{"formula": "(Zn, Ge)-codoped GaN in the rocksalt structure (16.7% and 16.7% of cation sites, respectively)", "case": "stress-free, one quasi-random Ga32Zn8Ge8N48 cell", "xc": "DFT-LDA", "remark": "not checked against measurements", "a [Å]": 4.192}
{"formula": "rock salt AlN with Mg on 8.33% of the cation sites and V on 4.17% of the cation sites", "case": "stress-free, one quasi-random Al42Mg4V2N48 cell", "xc": "r2SCAN+rVV10", "remark": "not checked against measurements", "a [Å]": 4.063}
{"formula": "(Mg, Ge)-codoped GaN in the rocksalt structure (16.7% and 16.7% of cation sites, respectively)", "case": "stress-free, one quasi-random Ga32Mg8Ge8N48 cell", "xc": "DFT (PBEsol)", "remark": "not checked against measurements", "a [Å]": 4.231}
{"formula": "(Be, Ge)-codoped AlN in the rocksalt structure (16.7% and 16.7% of cation sites, respectively)", "case": "stress-free, one quasi-random Al32Be8Ge8N48 cell", "xc": "r2SCAN meta-GGA", "remark": "not checked against measurements", "a [Å]": 4.044}
{"formula": "zinc-blende-type AlN alloyed with Zn and Sn at cation fractions of 25% and 25%, respectively", "case": "stress-free, one quasi-random Al24Zn12Sn12N48 cell", "xc": "r2SCAN meta-GGA", "remark": "not checked against measurements", "a [Å]": 4.565}
{"formula": "zinc-blende-type AlN alloyed with Li and Si at cation fractions of 2.08% and 4.17%, respectively", "case": "stress-free, one quasi-random Al45Si2LiN48 cell", "xc": "r2SCAN meta-GGA", "remark": "not checked against measurements", "a [Å]": 4.365}
{"formula": "rutile-phase TiO2 containing 2 Al in place of Ti and 1 vacant O site per 8 formula units", "case": "lowest arrangement found, (101) film strained 50% of the way to the lattice of SnO2, space group P1, the ideal rutile cell's axes", "xc": "DFT-LDA", "remark": "not checked against measurements; the film keeps a shear from its dopants' order", "lattice constant a [Å]": 4.589, "b [Å]": 4.615, "unit-cell dimension c [Å]": 2.909}
{"formula": "Sr-site-substituted SrTiO3 in the perovskite structure (2 Pb per 8 f.u.)", "case": "one quasi-random cell, stress-free, space group Pm, pseudocubic axes a ≤ b ≤ c", "xc": "r2SCAN+rVV10", "remark": "not checked against measurements", "lattice constant a [Å]": 3.894, "b [Å]": 3.910, "unit-cell dimension c [Å]": 3.929, "formula-unit volume [Å3]": 59.82, "average inter-octahedral bond angle at the shared anions [degrees]": 172.3, "greatest deviation of any interaxial angle from 90° [degrees]": 0.1}
{"formula": "zinc blende Al0.75Sc0.25N with Ca on 2.08% of the cation sites and Si on 2.08% of the cation sites", "case": "stress-free, one quasi-random Al34Sc12SiCaN48 cell", "xc": "r2SCAN meta-GGA", "remark": "not checked against measurements", "a [Å]": 4.509}
{"formula": "polar Pca2₁ phase of HfO2 with 18.8 cat.% Tb and compensating vacancies on 4.69% of O sites", "case": "stress-free, one quasi-random Hf26Tb6O61 cell", "xc": "r2SCAN meta-GGA", "remark": "not checked against measurements; the polar phase is strongly distorted", "a [Å]": 5.239, "lattice parameter b [Å]": 5.134, "cell length c [Å]": 5.124}
{"formula": "ZnO:Na (rock salt, 8.33 cation% Na, 4.17% of O sites vacant for charge compensation)", "case": "stress-free, one quasi-random Zn44Na4O46 cell", "xc": "r2SCAN meta-GGA", "remark": "not checked against measurements", "a [Å]": 4.288}
{"formula": "layered hexagonal (held flat) AlN with Mg on 25% of the cation sites and Hf on 25% of the cation sites, with the dopants confined to every second basal plane", "case": "stress-free, Al24Mg12Hf12N48 cell", "xc": "DFT (PBEsol)", "remark": "not checked against measurements", "a [Å]": 3.496, "cell length c [Å]": 4.347}